Calculated properties

With r²SCAN, we obtain for In3AlN3As (space group P3m1) a DOS within ~0.4 eV of EF of 0.064 states/eV per atom. Calculations on the neutral point defect V_Zn in Zr3Pd2Zn (space group P4mm) (24 atoms per supercell, pure elements as reference) with r²SCAN yield a defect formation energy of 1.6 eV. Measurements on bulk V (Im-3m) find a band gap of 0 eV (a metal, no gap). With AM05, we obtain for a (111) slab of V (space group Fd-3m) (9.9 Å thick film) a calculated VBM–CBM gap of 0.0 eV. Calculations on the (010) surface of Ca3Zn4 (space group Immm) (11.1 Å film) with r²SCAN yield a workfunction of 3.2 eV. Calculations on Pb substituting for Ga in MgLaPd2Ga (space group I-4m2) (1 in 5) with GGA-PBEsol yield a DOS within ~0.4 eV of EF of 0.597 states/eV per atom. Calculations on FrVTe2 (space group C2/c) with r2SCAN+D3(BJ)-ATM (remark: doubtful: it includes the strain energy of another functional's geometry) yield an enthalpy of formation of -0.8 eV/atom. With r2SCAN+D3(BJ)-ATM, we obtain for the point defect Ti_Nb (next to 4 Nb and 12 V) in Nb3V8Mo (space group P3m1) (on 1 of 9 sublattice sites) a DOS within ~0.4 eV of EF of 0.876 states/eV per atom. With HSE, we obtain for a (110)-cut slab of RbScO2 (thickness ≈ 10 Å, indices referred to the ordered cell, Cs substituted for the outermost Rb) a calculated VBM–CBM gap of 3.8 eV. Calculations on a (110) slab of HfPd4Zn5 (space group P4/mmm) (8.7 Å thick film) with r2SCAN+SOC yield a DOS within ~0.2 eV of EF of 0.488 states/eV per atom. With HISS+SOC, we obtain for AgCdAlTe3 (space group Cm) a conduction-band effective mass of 0.14 m_0. Calculations on the point defect Ru_Co (next to 4 Co and 8 Pt) in Co2Pt2PdNi (space group P4mm) (Ru doping level: 12.5%) with GGA-PBEsol yield a cell length a of 2.655 Å, a c-axis lattice parameter of 11.00 Å, an average nearest-neighbor distance at the 12-coordinate dopant site of 2.654 Å and a relative variation of the volume per atom of 0.938 %. Calculations on the point defect Ru_Pd in PdAl2 (space group Fm-3m) (on 1 of 16 sublattice sites) with GGA-PBEsol (remark: doubtful) yield a substitution energy E_sub of 1.2 eV. Calculations on the (100) surface of Ta3V2C5 (space group C2/m) (4.4 Å film) with HSE (remark: doubtful: it includes the strain energy of another functional's geometry) yield an E_surf of 3.7 J/m². With PET-OMAD-S (machine-learned potential), we obtain for Ag2CdGeSe3Te (space group Cm) a Hill-averaged shear modulus GH of 14.15 GPa, a Hill-averaged Young's modulus of 38.72 GPa, a Poisson's ratio (Voigt–Reuss–Hill average) of 0.368, a longitudinal sound velocity vl (polycrystalline) of 3.393 km/s, a vt (polycrystal) of 1.550 km/s and a Debye temperature (elastic) of 173.4 K. With HISS+SOC, we obtain for a (100) slab of ScTaO4 (space group Pmn21) (3.9 Å thick film) an electron affinity (EA) of 2.2 eV. Calculations on Ga10AlInSb8As4 (space group P1) with mBJ yield a conduction-band effective mass of 0.06 m_0. With PET-OMat-S (machine-learned potential), we obtain for the point defect Cu_Mn in VMnRuCo (space group F-43m) (on 1 of 8 sublattice sites) a substitution energy E_sub of 0.3 eV. With vdW-DF-C09, we obtain for the point defect Nb_Mo in MoInF6 (space group R-3) (on 1 of 4 sublattice sites) (remark: doubtful: it includes the strain energy of another functional's geometry) a substitution energy E_sub of -1.7 eV. With GGA-PBEsol, we obtain for the neutral point defect V_Y (next to 1 Cu, 2 Se and 3 Te) in Y8CuTe4Se3 (space group R-3m) (supercell size: 32 atoms) a DOS within ~0.4 eV of EF of 0.484 states/eV per atom. Calculations on a (311) slab of L12 PtNi3 (space group Pm-3m) (4.3 Å thick film) with HISS (remark: doubtful) yield a magnetic moment of 0.8 μ_B/atom. Calculations on a (10-10) slab of IrCu3 (space group P63/mmc) (4.5 Å thick film) with r2SCAN+D3(BJ) yield a DOS within ~0.2 eV of EF of 0.771 states/eV per atom. With PBEsol+D3, we obtain for a free-standing 2D crystal of GeP (space group R3m) (2-layer-thick film) (remark: doubtful) an electron affinity (EA) of 4.6 eV. Experimentally, undoped GeS2 (amorphous, glass) has an optical gap of 3.2 eV (approximate). Calculations on Sn substituting for S (site 1 of 3) in GeS2 (space group Fdd2) (1 in 24) with SOGGA11 yield a calculated largest spacing between adjacent energy levels near the Fermi level of 2.009 eV and a calculated energy gap between occupied and unoccupied states of 2.009 eV. With HSE, we obtain for CsRbHOCl (space group Cm) a calculated smallest valence-to-conduction band gap at the same k-point of 4.757 eV. With vdW-DF-C09, we obtain for ordered Cd0.5Zn0.5S (space group Pmn21) (remark: doubtful: it includes the strain energy of another functional's geometry) an enthalpy of formation of -0.8 eV/atom. Calculations on Ni6MnFe5 (space group Cm) with SevenNet-0 (machine-learned potential) yield a volume per atom of 11 A^3/atom. Calculations on a (010) slab of Li3OsO4 (space group C2/m) (5.8 Å thick film) with r²SCAN (remark: not the ground state) yield a highest spin magnetic moment among all atomic sites of 1.471 μB. Calculations on Hf3VO8 (space group C2/m) with r²SCAN yield a cell length a of 9.449 Å, a cell length b of 6.336 Å and a c-axis lattice parameter of 4.755 Å. With PET-OMat-S (machine-learned potential), we obtain for L12 CrNi3 (space group Pm-3m) a volume per atom of 11 A^3/atom. Calculations on a free-standing 2D crystal of SnPt2S2Se4 (space group C2/m) (1 layer thick) with r2SCAN+D3(BJ) yield a cleaving energy of 0.4 J/m². Calculations on a (110) slab of MnCo4Pd (space group P2/m) (6.6 Å thick film) with GGA-PBEsol yield a DOS within ~0.2 eV of EF of 1.029 states/eV per atom, a degree of spin polarisation around EF of -66.36 % and a highest spin magnetic moment among all atomic sites of 3.716 μB. Calculations on a (110) slab of Y5PdAl4 (space group P4/mmm) (7.5 Å thick film) with vdW-DF2 yield a DOS within ~0.2 eV of EF of 1.097 states/eV per atom.